The reaction [CH3O3S]* + MoO2Cl2 → Cl* + [CH3O3S]MoO2Cl* at a full inhibitor layer of methanesulfonic acid (bound by MeSO3H → CH3SO3* + ½ H2; 5.6 per nm²) on clean TiN(100) (1.78 nm² periodic slab model) was studied in r2SCAN+rVV10 (remark: not checked against measurements; from a constrained structure, not a true saddle; its electronic state is in doubt), where its activation barrier (from the adsorbed state) equals 4.42 eV.